At the HSE06 level, KP3I4 (space group P-1) shows a calculated least direct gap of 2.34 eV and a calculated band gap with spin-orbit coupling of 2.20 eV.
At the r2SCANh level, SbI2Cl (space group P-1) shows a calculated least direct gap of 3.28 eV, a density of 3.91 g/cm³ and an energy above competing phases of 16 meV/atom.